Relaxed structures from a DFT study of these cases:
- the reaction GaCl3(PEt3)* + PEt3(g) → GaCl3(PEt3)2* at a top Ga atom (originally bonded to 3 O) on bare β-Ga2O3(010)
- the reaction GaCl3(PEt3)2* + 3 H* (on O) → Ga vacancy holding 3 H + GaCl3(PEt3)2(g) at a top Ga atom (originally bonded to 3 O) on bare β-Ga2O3(010)
- the reaction Ga* + 3 HCl(g) + 2 PEt3(g) → Ga vacancy holding 3 H + GaCl3(PEt3)2(g) at a top Ga atom (originally bonded to 3 O) on bare β-Ga2O3(010)
- the etch reaction 1/2 Ga2O3(s) + 3 HCl(g) + 2 PEt3(g) → GaCl3(PEt3)2(g) + 1.5 H2O(g) of bulk Ga2O3 (C2/m)
- a top Ga atom (originally bonded to 3 O) carrying 3 Cl and 1 PEt3 (the surface has 3 H on its O atoms) on bare β-Ga2O3(010)
- a top Ga atom (originally bonded to 3 O) carrying 3 Cl and 2 PEt3 (the surface has 3 H on its O atoms) on bare β-Ga2O3(010)

They can include metastable forms and reference structures, such as a clean host or a free molecule. Learned potentials proposed many of the starting structures, and made any amorphous part.

A slab (C12Cl3Ga48H33O72P2), relaxed in r2SCAN+rVV10 with the first 40 atoms held:
170
Lattice="11.595 0 0 -2.9132 11.8541 0 0 0 27.5" pbc="T T F"
O 1.456 0.069 6.014
O 7.253 0.069 6.014
O 1.499 3.641 6.036
O 7.296 3.641 6.036
O 4.134 3.983 6
O 9.931 3.983 6
O -1.263 7.878 6
O 4.535 7.878 6
O 1.372 8.219 6.035
O 7.17 8.219 6.035
O 1.416 11.791 6.014
O 7.213 11.791 6.014
Ga 1.415 1.8 6.404
Ga 7.213 1.8 6.404
Ga -0.049 4.481 6.366
Ga 5.748 4.481 6.366
Ga 2.92 7.38 6.366
Ga 8.718 7.38 6.366
Ga 1.456 10.06 6.404
Ga 7.253 10.06 6.404
Ga 4.34 0.983 7.488
Ga 10.137 0.983 7.488
Ga 3.006 4.064 7.471
Ga 8.803 4.064 7.471
Ga -0.135 7.796 7.471
Ga 5.663 7.796 7.471
Ga -1.469 10.877 7.488
Ga 4.329 10.877 7.488
O 0.099 5.854 7.574
O 5.896 5.854 7.574
O 2.772 6.006 7.574
O 8.57 6.006 7.574
O 0.068 2.008 7.723
O 5.866 2.008 7.723
O 2.818 2.07 7.684
O 8.616 2.07 7.684
O 0.053 9.79 7.684
O 5.85 9.79 7.684
O 2.803 9.852 7.722
O 8.6 9.852 7.722
O 4.193 4.087 9.042
O -1.358 7.77 9.037
O 4.462 7.771 9.042
O 4.277 0.019 9.119
O 10.122 0 9.086
O 1.576 3.892 9.106
O 7.355 3.883 9.14
O 9.983 4.11 9.057
O 1.282 7.985 9.123
O -1.417 11.847 9.103
O 4.356 11.826 9.128
Ga 1.35 1.902 9.235
Ga 0.019 4.914 9.189
Ga 5.812 4.926 9.175
Ga 2.84 6.949 9.179
Ga 8.627 6.898 9.216
O 7.107 7.969 9.153
Ga 1.567 9.973 9.198
Ga 7.138 1.874 9.276
Ga 7.317 9.953 9.279
Ga 3.003 4.041 10.516
Ga 8.81 3.988 10.546
Ga -0.194 7.805 10.49
Ga 5.616 7.88 10.534
Ga 10.147 1.042 10.573
O 8.627 2.08 10.583
O 0.072 9.772 10.642
O 5.863 9.768 10.589
Ga -1.471 10.88 10.647
Ga 4.32 1.035 10.652
O 0.157 1.933 10.713
O 2.784 2.089 10.658
O 0.05 5.931 10.704
O 2.843 5.953 10.695
O 5.884 5.969 10.674
O 2.738 9.965 10.716
Ga 4.373 10.888 10.744
O 5.924 1.887 10.759
O 8.63 5.911 10.765
O 8.543 9.983 10.778
O 4.252 4.019 12.006
O 1.499 3.931 12.106
O 10.061 3.938 12.117
O -1.33 7.872 12.074
O 4.5 7.891 12.141
Ga 1.408 9.969 12.06
O 1.64 0.029 12.184
O 10.142 0.119 12.184
O 7.285 3.737 12.171
Ga 5.83 4.89 12.176
O 1.502 8.013 12.164
O 1.381 11.851 12.242
Ga 1.294 1.944 12.314
Ga -0.017 4.989 12.326
Ga 2.974 6.877 12.302
O 4.442 11.796 12.31
Ga 8.721 6.893 12.366
O 7.313 8.085 12.4
Ga 6.895 1.72 12.467
Ga 7.641 10.072 12.495
H 5.343 10.59 13.171
Ga 10.144 1.428 13.439
Ga 8.703 4.028 13.401
Ga 2.957 4.155 13.353
Ga 0.034 7.776 13.352
Ga 5.759 8.006 13.504
O 6.009 9.943 13.531
O 5.985 5.997 13.641
Ga 4.132 1.138 13.718
O 2.78 2.381 13.696
O 0.284 9.61 13.668
Ga -1.144 10.838 13.724
O 0.178 1.923 13.825
O 8.553 5.773 13.833
O 2.97 5.875 13.811
O -0.001 6.05 13.809
O 5.721 1.902 13.878
O 8.614 2.251 13.904
O 8.844 10.118 13.921
H 6.927 5.893 13.961
O 2.823 0.128 14.864
H 2.271 0.905 15.065
H 3.694 10.487 15.333
H 2.7 7.759 15.448
H 1.939 10.618 15.414
Cl 5.278 7.926 15.67
H 7.978 8.9 15.749
H 6.001 11.082 15.735
H 7.716 11.368 15.795
H 6.165 0.972 15.884
H 1.119 8.274 16.043
C 2.857 10.706 16.005
H 9.124 1.596 16.298
C 2.112 7.924 16.352
C 6.807 11.379 16.412
H 1.523 5.881 16.534
C 5.903 0.232 16.645
H 9.007 6.88 16.735
C 8.192 8.859 16.819
H 9.155 9.371 16.941
H 4.964 0.538 17.11
C 9.473 0.89 17.054
C 2.024 6.63 17.148
H 0.083 10.585 17.097
H 7.306 6.916 17.189
P 2.819 9.359 17.229
C 8.261 7.422 17.321
H 6.668 0.245 17.422
H 3.019 6.264 17.399
H 10.385 1.29 17.497
P 7.008 10.006 17.606
H -0.248 8.95 17.691
H 8.714 0.847 17.836
C 0.15 9.927 17.968
H 1.46 6.753 18.075
H 8.531 7.355 18.374
Ga 4.9 9.217 18.413
C 1.581 9.816 18.491
H 8.776 11.229 18.625
H -0.494 10.336 18.75
H 1.925 10.756 18.927
C 7.889 10.728 19.032
Cl 5.095 7.261 19.336
H 1.656 9.075 19.291
H 7.238 11.496 19.451
H 9.004 8.994 19.737
Cl 4.55 10.75 19.99
C 8.272 9.713 20.105
H 7.401 9.16 20.459
H 8.711 10.227 20.961

A slab (C12Cl3Ga48H33O72P2), relaxed in r2SCAN+rVV10 with the first 40 atoms held:
170
Lattice="11.595 0 0 -2.9132 11.8541 0 0 0 27.5" pbc="T T F"
O 1.456 0.069 6.014
O 7.253 0.069 6.014
O 1.499 3.641 6.036
O 7.296 3.641 6.036
O 4.134 3.983 6
O 9.931 3.983 6
O -1.263 7.878 6
O 4.535 7.878 6
O 1.372 8.219 6.035
O 7.17 8.219 6.035
O 1.416 11.791 6.014
O 7.213 11.791 6.014
Ga 1.415 1.8 6.404
Ga 7.213 1.8 6.404
Ga -0.049 4.481 6.366
Ga 5.748 4.481 6.366
Ga 2.92 7.38 6.366
Ga 8.718 7.38 6.366
Ga 1.456 10.06 6.404
Ga 7.253 10.06 6.404
Ga 4.34 0.983 7.488
Ga 10.137 0.983 7.488
Ga 3.006 4.064 7.471
Ga 8.803 4.064 7.471
Ga -0.135 7.796 7.471
Ga 5.663 7.796 7.471
Ga -1.469 10.877 7.488
Ga 4.329 10.877 7.488
O 0.099 5.854 7.574
O 5.896 5.854 7.574
O 2.772 6.006 7.574
O 8.57 6.006 7.574
O 0.068 2.008 7.723
O 5.866 2.008 7.723
O 2.818 2.07 7.684
O 8.616 2.07 7.684
O 0.053 9.79 7.684
O 5.85 9.79 7.684
O 2.803 9.852 7.722
O 8.6 9.852 7.722
O 4.193 4.087 9.042
O -1.357 7.771 9.038
O 4.46 7.774 9.039
O 4.278 0.018 9.117
O 10.122 -0.001 9.087
O 1.574 3.892 9.106
O 7.357 3.882 9.138
O 9.982 4.11 9.058
O 1.282 7.986 9.122
O -1.418 11.847 9.103
O 4.357 11.823 9.131
Ga 1.349 1.902 9.236
Ga 0.018 4.914 9.189
Ga 5.812 4.924 9.174
Ga 2.838 6.949 9.178
Ga 8.628 6.9 9.215
O 7.107 7.97 9.154
Ga 1.57 9.973 9.199
Ga 7.14 1.872 9.274
Ga 7.318 9.953 9.282
Ga 3.001 4.041 10.515
Ga 8.809 3.988 10.547
Ga -0.192 7.807 10.492
Ga 5.611 7.88 10.529
Ga 4.321 1.038 10.646
Ga 10.145 1.037 10.577
O 8.626 2.077 10.587
O 0.073 9.775 10.641
O 5.867 9.766 10.599
Ga -1.471 10.88 10.647
O 0.155 1.929 10.716
O 2.784 2.091 10.654
O 0.049 5.933 10.703
O 2.841 5.953 10.693
O 5.883 5.969 10.672
O 2.741 9.964 10.718
O 5.925 1.892 10.753
O 8.628 5.914 10.764
O 8.544 9.98 10.78
Ga 4.375 10.888 10.752
O 4.248 4.02 12.005
O 1.494 3.929 12.103
O 10.061 3.942 12.114
O -1.332 7.877 12.075
O 4.496 7.892 12.131
Ga 1.408 9.971 12.06
O 1.642 0.033 12.183
O 4.297 0.001 12.233
O 10.136 0.108 12.187
O 7.291 3.743 12.161
Ga 5.829 4.885 12.171
O 1.495 8.011 12.158
Ga 1.289 1.946 12.317
Ga -0.017 4.992 12.325
Ga 2.968 6.878 12.301
O 4.44 11.796 12.318
Ga 8.722 6.894 12.363
O 7.313 8.084 12.418
Ga 6.903 1.725 12.456
Ga 7.646 10.065 12.502
H 5.358 10.569 13.242
Ga 10.137 1.418 13.442
Ga 8.706 4.026 13.398
Ga 2.952 4.156 13.352
Ga 0.032 7.781 13.355
Ga 5.741 7.994 13.503
O 5.999 5.992 13.636
O 6.033 9.927 13.583
Ga 4.141 1.148 13.703
O 2.776 2.381 13.694
O 0.29 9.612 13.665
Ga -1.133 10.844 13.721
O 0.17 1.92 13.828
O 8.557 5.772 13.834
O 2.954 5.874 13.807
O -0.019 6.054 13.808
O 5.72 1.929 13.86
O 8.611 2.249 13.894
H 6.947 5.889 13.943
O 8.855 10.123 13.922
O 2.86 0.126 14.853
H 3.232 10.095 14.94
H 2.309 0.895 15.081
H 6.96 0.653 15.241
H 7.811 8.591 15.399
Cl 5.023 7.845 15.602
H -1.753 7.232 15.653
H 2.467 7.685 15.781
C 3.054 10.689 15.841
H 7.364 10.996 15.808
H 2.054 11.126 15.753
H 5.12 11.272 15.918
C 4.14 11.743 16.013
H -1.441 8.911 16.144
H 1.034 8.571 16.309
H 0.381 0.809 16.447
C 9.612 7.999 16.4
C 8.099 8.222 16.386
H -1.811 11.057 16.542
H 7.572 7.282 16.562
C 1.97 8.111 16.654
C 7.637 11.115 16.863
H 6.997 0.381 16.987
C -2.563 11.71 16.981
P 2.977 9.52 17.234
H 1.066 6.263 17.263
H 0.37 11.067 17.274
H 6.897 11.761 17.342
H -1.617 7.632 17.36
P 7.409 9.444 17.565
C 1.71 7.03 17.696
H 0.628 0.041 18.02
H 2.641 6.559 18.008
H 0.008 9.543 18.085
Ga 5.127 9.212 18.244
C 0.509 10.505 18.198
C 1.982 10.327 18.539
H 1.218 7.425 18.587
H -2.113 9.453 18.679
H 2.465 11.285 18.737
C 8.47 9.259 19.043
H 0.007 11.052 18.999
H 8.424 8.194 19.291
Cl 5.124 7.38 19.43
H 2.115 9.737 19.45
Cl 5.064 11.026 19.554
H 8.1 11.169 20.032
C 8.179 10.109 20.273
H 7.249 9.815 20.752
H 8.991 9.983 20.992

A slab (C12Cl3Ga48H33O72P2), relaxed in r2SCAN+rVV10 with the first 40 atoms held:
170
Lattice="11.595 0 0 -2.9132 11.8541 0 0 0 27.5" pbc="T T F"
O 1.456 0.069 6.014
O 7.253 0.069 6.014
O 1.499 3.641 6.036
O 7.296 3.641 6.036
O 4.134 3.983 6
O 9.931 3.983 6
O -1.263 7.878 6
O 4.535 7.878 6
O 1.372 8.219 6.035
O 7.17 8.219 6.035
O 1.416 11.791 6.014
O 7.213 11.791 6.014
Ga 1.415 1.8 6.404
Ga 7.213 1.8 6.404
Ga -0.049 4.481 6.366
Ga 5.748 4.481 6.366
Ga 2.92 7.38 6.366
Ga 8.718 7.38 6.366
Ga 1.456 10.06 6.404
Ga 7.253 10.06 6.404
Ga 4.34 0.983 7.488
Ga 10.137 0.983 7.488
Ga 3.006 4.064 7.471
Ga 8.803 4.064 7.471
Ga -0.135 7.796 7.471
Ga 5.663 7.796 7.471
Ga -1.469 10.877 7.488
Ga 4.329 10.877 7.488
O 0.099 5.854 7.574
O 5.896 5.854 7.574
O 2.772 6.006 7.574
O 8.57 6.006 7.574
O 0.068 2.008 7.723
O 5.866 2.008 7.723
O 2.818 2.07 7.684
O 8.616 2.07 7.684
O 0.053 9.79 7.684
O 5.85 9.79 7.684
O 2.803 9.852 7.722
O 8.6 9.852 7.722
O 4.193 4.088 9.041
O -1.358 7.771 9.037
O 4.459 7.774 9.039
O 4.278 0.019 9.119
O 10.122 -0.001 9.089
O 1.573 3.892 9.106
O 7.357 3.882 9.136
O 9.983 4.111 9.056
O 1.282 7.987 9.123
O -1.418 11.846 9.103
O 4.358 11.823 9.13
Ga 1.348 1.902 9.237
Ga 0.018 4.915 9.19
Ga 5.812 4.923 9.174
Ga 2.837 6.948 9.179
Ga 8.627 6.901 9.214
O 7.105 7.97 9.152
Ga 1.57 9.974 9.199
Ga 7.141 1.872 9.275
Ga 7.318 9.953 9.28
Ga 3 4.04 10.514
Ga 8.811 3.989 10.545
Ga -0.193 7.808 10.49
Ga 5.611 7.877 10.529
Ga 4.321 1.041 10.649
Ga 10.143 1.035 10.584
O 8.629 2.079 10.584
O 0.074 9.775 10.643
O 5.867 9.764 10.599
Ga -1.47 10.882 10.648
O 0.153 1.928 10.715
O 2.783 2.09 10.653
O 0.052 5.936 10.703
O 2.841 5.952 10.693
O 5.883 5.966 10.673
O 2.742 9.967 10.719
O 5.925 1.893 10.755
O 8.628 5.913 10.761
O 8.549 9.973 10.775
Ga 4.377 10.89 10.75
O 4.247 4.019 12.004
O 1.493 3.929 12.103
O 10.06 3.953 12.109
O -1.33 7.872 12.075
O 4.499 7.883 12.135
Ga 1.41 9.974 12.06
O 1.638 0.033 12.186
O 4.296 0.003 12.239
O 10.139 0.096 12.189
O 7.292 3.744 12.159
Ga 5.828 4.882 12.172
O 1.502 8.014 12.163
Ga 1.276 1.947 12.32
Ga -0.016 4.995 12.326
Ga 2.969 6.874 12.303
O 4.444 11.802 12.313
Ga 8.727 6.883 12.363
O 7.319 8.072 12.416
Ga 6.9 1.729 12.463
Ga 7.648 10.052 12.49
H 5.351 10.549 13.221
Ga 8.71 4.015 13.396
Ga 2.952 4.151 13.351
Ga 0.035 7.784 13.352
Ga 10.128 1.382 13.468
Ga 5.747 7.979 13.504
O 6.002 5.986 13.641
O 6.028 9.908 13.561
Ga 4.13 1.148 13.709
O 2.765 2.378 13.697
O 0.287 9.615 13.662
Ga -1.137 10.843 13.725
O 0.156 1.928 13.822
O 8.559 5.763 13.837
O 2.957 5.87 13.809
O -0.011 6.057 13.811
O 5.703 1.951 13.854
O 8.602 2.238 13.886
H 6.953 5.881 13.943
O 8.852 10.118 13.918
H 2.868 10.384 14.657
O 2.837 0.125 14.869
H 6.396 0.161 14.968
H 2.288 0.903 15.074
H 6.914 11.186 15.348
H 7.897 8.744 15.415
H 4.43 10.598 15.423
C 3.42 11.003 15.371
H 2.432 8.256 15.533
H -1.646 7.389 15.595
Cl 5.05 7.834 15.627
H 10.267 0.908 16.082
H 1.382 6.17 16.348
H -1.386 9.023 16.251
C 6.97 11.756 16.28
H 7.649 7.314 16.431
C -1.915 8.079 16.402
C 8.166 8.274 16.366
C 1.989 8.215 16.529
H 0.973 8.628 16.46
H 1.664 11.251 16.626
H 8.875 0.015 16.683
C 2.728 11.015 16.732
H -2.67 11.07 16.929
C 1.977 6.777 17.033
H 2.986 6.369 17.052
H -1.571 7.625 17.333
C 7.89 11.074 17.287
H 3.173 11.764 17.392
P 2.882 9.415 17.576
P 7.453 9.341 17.658
H 1.552 6.696 18.036
Ga 5.148 9.061 18.21
H 7.866 11.604 18.241
H -1.27 9.466 18.669
H 0.858 11.351 18.9
H 1.054 8.835 18.994
H 8.375 7.836 19.243
C 8.28 8.925 19.239
C 1.932 9.469 19.151
Cl 5.144 7.168 19.309
C -1.972 9.612 19.489
H -2.095 10.685 19.637
C 1.515 10.86 19.62
Cl 5.172 10.804 19.654
H 2.383 11.497 19.787
H 2.543 8.975 19.91
H 7.576 9.175 20.035
H -1.518 9.207 20.396
H 0.974 10.779 20.563

A slab (C12Cl3Ga48H33O72P2), relaxed in r2SCAN+rVV10 with the first 40 atoms held:
170
Lattice="11.595 0 0 -2.9132 11.8541 0 0 0 27.5" pbc="T T F"
O 1.456 0.069 6.014
O 7.253 0.069 6.014
O 1.499 3.641 6.036
O 7.296 3.641 6.036
O 4.134 3.983 6
O 9.931 3.983 6
O -1.263 7.878 6
O 4.535 7.878 6
O 1.372 8.219 6.035
O 7.17 8.219 6.035
O 1.416 11.791 6.014
O 7.213 11.791 6.014
Ga 1.415 1.8 6.404
Ga 7.213 1.8 6.404
Ga -0.049 4.481 6.366
Ga 5.748 4.481 6.366
Ga 2.92 7.38 6.366
Ga 8.718 7.38 6.366
Ga 1.456 10.06 6.404
Ga 7.253 10.06 6.404
Ga 4.34 0.983 7.488
Ga 10.137 0.983 7.488
Ga 3.006 4.064 7.471
Ga 8.803 4.064 7.471
Ga -0.135 7.796 7.471
Ga 5.663 7.796 7.471
Ga -1.469 10.877 7.488
Ga 4.329 10.877 7.488
O 0.099 5.854 7.574
O 5.896 5.854 7.574
O 2.772 6.006 7.574
O 8.57 6.006 7.574
O 0.068 2.008 7.723
O 5.866 2.008 7.723
O 2.818 2.07 7.684
O 8.616 2.07 7.684
O 0.053 9.79 7.684
O 5.85 9.79 7.684
O 2.803 9.852 7.722
O 8.6 9.852 7.722
O 4.193 4.087 9.041
O -1.357 7.77 9.038
O 4.46 7.774 9.04
O 4.278 0.019 9.118
O 1.573 3.892 9.106
O 7.356 3.882 9.138
O 9.982 4.112 9.057
O 1.283 7.987 9.124
O -1.418 11.847 9.103
O 4.358 11.824 9.13
O 7.209 11.851 9.085
Ga 1.348 1.902 9.236
Ga 0.018 4.915 9.19
Ga 5.812 4.924 9.174
Ga 2.839 6.949 9.178
Ga 8.628 6.899 9.215
O 7.106 7.969 9.153
Ga 1.571 9.974 9.2
Ga 7.14 1.872 9.276
Ga 7.319 9.952 9.281
Ga 3 4.04 10.513
Ga 8.809 3.989 10.546
Ga -0.191 7.808 10.491
Ga 5.613 7.879 10.531
Ga 4.321 1.04 10.649
Ga 10.144 1.034 10.575
O 8.63 2.08 10.582
O 0.074 9.775 10.643
O 5.867 9.766 10.601
Ga -1.471 10.88 10.647
O 0.153 1.929 10.714
O 2.783 2.09 10.654
O 0.049 5.934 10.705
O 2.84 5.952 10.691
O 5.881 5.968 10.673
O 2.742 9.968 10.721
O 5.925 1.892 10.756
O 8.628 5.913 10.763
O 8.547 9.974 10.778
Ga 4.377 10.892 10.753
O 4.247 4.018 12.004
O 1.491 3.929 12.102
O 10.058 3.946 12.116
O -1.331 7.873 12.075
O 4.495 7.89 12.134
Ga 1.409 9.974 12.063
O 1.635 0.032 12.184
O 4.294 0.003 12.237
O 10.139 0.101 12.183
O 7.288 3.744 12.162
Ga 5.827 4.885 12.173
O 1.497 8.012 12.161
Ga 1.28 1.946 12.318
Ga -0.019 4.993 12.327
Ga 2.967 6.876 12.298
O 4.449 11.805 12.313
Ga 8.722 6.89 12.364
O 7.31 8.076 12.412
Ga 6.894 1.727 12.469
Ga 7.647 10.057 12.496
H 5.358 10.554 13.246
Ga 2.95 4.151 13.348
Ga 10.124 1.414 13.434
Ga 8.702 4.024 13.4
Ga 0.032 7.783 13.355
Ga 5.74 7.986 13.505
O 6 5.991 13.64
O 6.038 9.915 13.584
Ga 4.127 1.146 13.71
O 2.764 2.379 13.695
O 0.286 9.613 13.663
Ga -1.14 10.84 13.721
O 0.154 1.927 13.821
O 8.556 5.771 13.837
O 2.954 5.87 13.803
O -0.012 6.056 13.812
O 5.703 1.939 13.863
O 8.6 2.245 13.891
H 6.95 5.888 13.944
O 8.852 10.107 13.919
H 3.199 10.166 14.586
H 6.314 0.041 14.922
O 2.843 0.122 14.856
H 2.293 0.89 15.09
H 2.377 8.007 15.436
H 7.79 8.584 15.427
C 3.467 10.895 15.355
Cl 4.996 7.819 15.611
H 4.515 10.717 15.6
H 7.114 10.941 15.737
H -1.738 7.323 15.784
H 1.434 5.891 16.16
H 0.082 0.847 16.279
H 0.872 8.336 16.311
H -1.509 9.014 16.271
H 1.515 10.899 16.312
C 1.898 7.958 16.416
C 8.048 8.249 16.434
C 9.566 8.085 16.515
H -2.05 11.14 16.494
H 7.551 7.293 16.61
C 2.57 10.781 16.58
C 7.389 11.119 16.784
C 1.908 6.518 16.916
C -2.837 11.788 16.879
H 2.93 6.164 17.059
H 6.615 11.744 17.238
H 2.819 11.556 17.309
H -1.692 7.739 17.494
P 2.723 9.203 17.471
P 7.26 9.469 17.555
H 0.325 0.201 17.907
H 1.363 6.409 17.854
Ga 4.996 9.031 18.221
H 0.614 9.345 18.549
H -2.28 9.675 18.699
C 1.638 9.421 18.931
C 8.31 9.426 19.052
H 1.789 10.452 19.26
Cl 5.27 7.217 19.41
H 8.332 8.374 19.353
Cl 4.713 10.901 19.452
H 1.806 7.419 19.792
H 7.768 11.348 19.933
C 1.873 8.463 20.095
C 7.923 10.311 20.231
H 2.858 8.618 20.531
H 7.004 9.968 20.7
H 1.128 8.638 20.873
H 8.72 10.286 20.975

A slab (C12Cl3Ga48H33O72P2), relaxed in r2SCAN+rVV10 with the first 40 atoms held:
170
Lattice="11.595 0 0 -2.9132 11.8541 0 0 0 27.5" pbc="T T F"
O 1.456 0.069 6.014
O 7.253 0.069 6.014
O 1.499 3.641 6.036
O 7.296 3.641 6.036
O 4.134 3.983 6
O 9.931 3.983 6
O -1.263 7.878 6
O 4.535 7.878 6
O 1.372 8.219 6.035
O 7.17 8.219 6.035
O 1.416 11.791 6.014
O 7.213 11.791 6.014
Ga 1.415 1.8 6.404
Ga 7.213 1.8 6.404
Ga -0.049 4.481 6.366
Ga 5.748 4.481 6.366
Ga 2.92 7.38 6.366
Ga 8.718 7.38 6.366
Ga 1.456 10.06 6.404
Ga 7.253 10.06 6.404
Ga 4.34 0.983 7.488
Ga 10.137 0.983 7.488
Ga 3.006 4.064 7.471
Ga 8.803 4.064 7.471
Ga -0.135 7.796 7.471
Ga 5.663 7.796 7.471
Ga -1.469 10.877 7.488
Ga 4.329 10.877 7.488
O 0.099 5.854 7.574
O 5.896 5.854 7.574
O 2.772 6.006 7.574
O 8.57 6.006 7.574
O 0.068 2.008 7.723
O 5.866 2.008 7.723
O 2.818 2.07 7.684
O 8.616 2.07 7.684
O 0.053 9.79 7.684
O 5.85 9.79 7.684
O 2.803 9.852 7.722
O 8.6 9.852 7.722
O 4.201 4.083 9.033
O 9.999 4.086 9.026
O -1.346 7.784 9.032
O 4.287 0.022 9.121
O 10.119 0.011 9.128
O 1.578 3.875 9.096
O 7.359 3.873 9.125
O 4.492 7.792 9.072
O 1.293 7.989 9.101
O -1.419 11.826 9.12
O 4.352 11.82 9.118
Ga 1.339 1.878 9.219
Ga 0.026 4.901 9.167
Ga 5.817 4.926 9.171
Ga 8.639 6.92 9.201
Ga 2.864 6.971 9.177
O 7.127 8 9.18
Ga 1.534 9.976 9.188
Ga 7.151 1.871 9.271
Ga 7.342 9.969 9.317
Ga 8.829 3.972 10.504
Ga 3.003 4.06 10.498
Ga -0.164 7.803 10.481
O 2.788 2.076 10.633
O 8.635 2.057 10.582
Ga 5.662 7.885 10.591
O 0.067 9.776 10.628
O 5.858 9.782 10.636
Ga 4.327 1.012 10.68
Ga 10.142 0.999 10.678
O 0.157 1.879 10.729
O 0.08 5.932 10.656
O 8.625 5.894 10.713
O 2.898 5.973 10.689
O 5.886 5.977 10.665
O 2.72 9.937 10.712
Ga 4.33 10.803 10.653
Ga -1.472 10.887 10.701
O 5.943 1.856 10.755
O 8.521 10.031 10.856
O 1.541 3.945 12.024
O 4.269 3.98 11.969
O 10.082 3.964 12.027
O -1.324 7.829 12.042
O 7.283 3.769 12.105
Ga 5.816 4.89 12.147
O 1.503 7.973 12.099
Ga 1.381 9.963 12.073
O 1.633 0.05 12.231
Ga 1.419 1.947 12.191
O 4.559 7.899 12.239
O 1.422 11.841 12.243
O 4.448 11.823 12.237
O 10.019 0.042 12.337
Ga 0.013 4.978 12.258
Ga 3.004 6.893 12.308
Ga 8.732 6.858 12.306
O 7.31 8.055 12.336
Ga 6.85 1.849 12.471
H 5.388 11.695 12.494
Ga 7.723 9.991 12.666
Ga 8.749 3.991 13.311
Ga 2.985 4.131 13.326
Ga 0.045 7.733 13.322
O 2.716 2.367 13.646
O 6.044 5.932 13.641
Ga 5.841 7.888 13.61
O 0.28 9.546 13.593
O 0.063 2.13 13.657
O 8.552 2.221 13.729
Ga 10.056 1.179 13.785
O 5.653 1.92 13.839
O 8.575 5.727 13.771
O 3.039 5.845 13.786
O 0.032 6 13.756
Ga 4.077 1.065 13.855
H 7.007 5.805 13.914
Ga -0.993 10.93 13.862
O 8.993 10.156 13.972
O 6.289 9.676 14.06
H 3.375 9.798 14.434
H 0.603 2.068 14.458
O 3.027 0.038 14.922
H -1.985 8.356 15.084
H 1.394 8.307 15.259
H 6.98 0.741 15.428
C 2.911 9.814 15.43
H 2.097 10.549 15.394
H 8.433 7.173 15.574
H 2.98 7.615 15.583
Cl 10.15 0.434 15.823
C 2.326 8.453 15.807
H -0.932 6.21 15.868
Cl 5.541 7.508 15.905
C 9.237 7.807 15.955
Ga 6.397 9.882 15.986
H -2.027 11.097 16.397
C 6.868 0.46 16.479
H 4.672 0.49 16.582
C -1.296 6.924 16.609
P 4.163 10.509 16.592
H -0.054 9.641 16.745
H 5.464 2.05 16.774
H 2.057 8.407 16.862
H 7.71 0.884 17.029
C 5.541 0.989 17.019
H -0.441 7.495 16.971
P 8.435 9.085 16.989
C -1.997 10.462 17.282
H 9.897 6.36 17.45
C -0.551 10.097 17.602
H -0.007 11.016 17.828
H 7.759 6.268 17.917
H 5.479 0.89 18.104
H -2.463 11.036 18.087
H 3.775 7.89 18.197
H 2.443 10.13 18.163
C 3.535 10.068 18.253
H 6.386 7.179 18.518
H -0.463 9.429 18.461
C 8.254 8.284 18.621
Cl 6.518 11.098 18.621
C 7.446 6.992 18.671
C 3.978 8.739 18.848
H 9.285 8.097 18.94
H 3.869 10.88 18.898
H 5.046 8.782 19.053
H 7.833 9.044 19.28
H 7.566 6.527 19.651
H 3.461 8.574 19.795
